Simulation summary

Q: What does DFT (PBEsol) give for Sr4YTe5 (110) [I4/m] (film 7.2 angstroms in thickness)?
A: The average DOS within approximately ±0.2 eV of the Fermi level is 0.438 states/eV per atom.

Task: estimate the WC result for Ag4In4Se5S3 [P1].
Answer: electron effective mass m* 0.05 m_e

Q: What does r2SCAN+rVV10 give for Hf2ZrNi2Pd2As4 [Fmm2]?
A: The electron effective mass m* is 0.88 m_e.

Q: What does HSE12s give for Bi substituting for Ru in Sr3Ru2O7 [Ccce] (1 in 8) (remark: doubtful: the k-mesh, or the interpolation on it, may be too coarse)?
A: The net spin magnetization integrated over the cell is 14 μ_B.

Task: estimate the r2SCAN meta-GGA result for HfTiIr4Zn2 [P4/mmm] (remark: doubtful: the average over energy may be far from the value at the Fermi level itself, and can even change the other way).
Answer: average DOS within approximately ±0.4 eV of the Fermi level 0.181 states/eV per atom

Task: estimate the PET-OMAD-S (machine-learned potential) result for Y2PtTe [R3m].
Answer: min. optical phonon freq. at Γ (imag. as negative) 89.38 cm-1

Task: estimate the r2SCAN meta-GGA result for Pb substituting for Ag in Co2NiAg [I4/mmm] (1 in 9) (remark: doubtful).
Answer: net spin magnetization integrated over the cell 39.43 μ_B

Task: estimate the r2SCAN meta-GGA result for Ti3Fe2Al [P4/mmm].
Answer: V/N 13.8 Å3/atom

Task: estimate the DFT (PBEsol) result for the neutral O_i defect in InAl5N5P [P3m1] (supercell size: 48 atoms, reference: pure elements).
Answer: E_f -2.09 eV

Task: estimate the HSE06 hybrid DFT result for the neutral Va_Nb defect in NbWGe2Si2 [P4mm] (periodic cell with 24 atoms).
Answer: average DOS within approximately ±0.4 eV of the Fermi level 0.281 states/eV per atom

Q: What does PET-OMat-S (machine-learned potential) give for Mg2FeGa3 (010) [Cmcm] (film 8.5 angstroms in thickness)?
A: The surface energy is 1.18 J/m².

Q: What does DFT (PBEsol) give for Ti2WAl [P4/mmm]?
A: The average DOS within approximately ±0.2 eV of the Fermi level is 0.597 states/eV per atom, the mean magnitude of the group velocity on the Fermi surface is 3.933 10⁵ m/s, the Hill shear modulus is 78.42 GPa, the VRH-averaged elastic modulus E is 201.0 GPa, the c11 is 253.8 GPa and the c12 is 118.5 GPa.

Q: What does HSE06+D3 give for Sb3AsSe6 [P2_1/m]?
A: The a-axis length is 11.84 angstrom, the b-axis lattice constant is 3.898 angstrom, the c is 12.51 angstrom, the crystal density is 5.480 g/cc, the average nearest-neighbour interatomic distance is 2.591 angstrom and the cell angle beta (conventional cell) is 106.5 degrees.

Q: What does DFT-LDA give for a neutral C vacancy in CsBC4N4 [C2/c] (40-atom cell, from the pure elements) (remark: doubtful: it includes the strain energy of another functional's geometry)?
A: The E_f is 2.86 eV.

Q: What does r2SCAN+D4 give for the neutral Va_Ga defect (site 5 of 7) in Ga7P3As4 [R3m] (periodic cell with 42 atoms) (remark: doubtful: the moment doesn't fit the electron count, so bands are partly filled on this k-mesh)?
A: The net spin magnetization integrated over the cell is 1.875 μ_B and the highest spin moment of any atom is 0.370 μ_B.

Q: What does rVV10 give for a sheet of MnCr2O8 [P-3] (1-layer)?
A: The enthalpy of formation is -1.76 eV atom⁻¹.

Task: estimate the DFT (PBEsol) result for In7N3P3As [Cm].
Answer: bulk elastic modulus 85 GPa

Q: What does HSE06 hybrid DFT give for the neutral H_i defect in C15 YbFe2 (periodic cell with 24 atoms)?
A: The average DOS within approximately ±0.4 eV of the Fermi level is 0.625 states/eV per atom, the spin polarization P close to the Fermi level is -72.78 %, the net spin magnetization integrated over the cell is 38.21 μ_B and the highest spin moment of any atom is 2.813 μ_B.

Q: What does HSE06 hybrid DFT give for a (100) film of ScHfIr2 (parent-cubic {110} orientation, thickness of about 9 Å, with replacement of the outermost iridium by rhodium)?
A: The workfunction is 4.14 eV.

Task: estimate the HSEsol result for InBN2 [I-42d].
Answer: computed electronic band gap 3.09 eV

Task: estimate the r2SCAN+SOC result for the Sb_Ge defect in zirconium monogermanide [Pnma] (1 in every 16 substituted).
Answer: average DOS within approximately ±0.4 eV of the Fermi level 0.317 states/eV per atom

Q: What does HSE06 hybrid DFT give for the neutral Va_S defect in Rb2Zn3S4 [Ibam] (periodic cell with 36 atoms)?
A: The computed largest energy gap near the Fermi level is 3.211 eV and the computed energy gap between occupied and unoccupied states is 3.211 eV.

Task: estimate the HISS result for TaIr5Al4 [P4/mmm].
Answer: average DOS within approximately ±0.4 eV of the Fermi level 0.142 states/eV per atom

Task: estimate the SevenNet-0 (machine-learned potential) result for Ba3Sr3La2In8 [I4/mmm].
Answer: bulk elastic modulus 28 GPa

Q: What does HSEsol give for the (11-20) surface of In3Al2P3Sb2 [R3m] (6.3 Å film)?
A: The computed smallest valence-to-conduction band gap at the same k-point is 0.890 eV.

Task: estimate the optB88-vdW result for NbWS3Te [Pmm2] (remark: doubtful: it includes the strain energy of another functional's geometry).
Answer: enthalpy of formation -0.86 eV atom⁻¹

Task: estimate the HSE06 hybrid DFT result for Sr6V4AsO15 [R3m].
Answer: computed largest energy gap near the Fermi level 1.898 eV and highest spin moment of any atom 0.391 μ_B

Task: estimate the vdW-DF2 result for Ta substituting for V (site 3 of 3) in V10Si6C [P-31m] (1 in 20) (remark: doubtful: it includes the strain energy of another functional's geometry).
Answer: substitutional energy -0.11 eV

Task: estimate the MACE-MPA-0 (machine-learned potential) result for SrPtIn (010) [Pnma] (film 6.8 angstroms in thickness).
Answer: surface energy 0.73 J/m²

Q: What does r2SCAN meta-GGA give for the neutral Y_Ta defect in Y2Ta2C3 [P-1] (periodic cell with 35 atoms)?
A: The mean outward NN displacement Δr around the defect is 0.155 angstrom and the maximum atomic displacement in the host lattice is 0.203 angstrom.

Q: What does r2SCAN+rVV10 give for CaScSe2 (100) [P4/nmm] (film 7.9 angstroms in thickness)?
A: The workfunction is 2.76 eV.

Q: What does DFT (PBEsol) give for a (110) film of SrLa4Ag5 (≈8-Å-thick layer)?
A: The computed electronic band gap is 0.00 eV.